r2SCAN meta-GGA predicts that monoclinic P6TiY5 (C2/m) has a free-carrier plasma frequency of 2.94 eV, a √⟨v_F²⟩ of 5.79 ×10⁵ m/s, a resistivity–mean free path product (ρλ) of 33.6 ×10⁻¹⁶ Ω m², a min. plasma freq. of 2.78 eV, a Drude plasma energy (maximum over directions) of 3.16 eV and a product of resistivity and electron mean free path along the most favourable axis of 29.8 ×10⁻¹⁶ Ω m².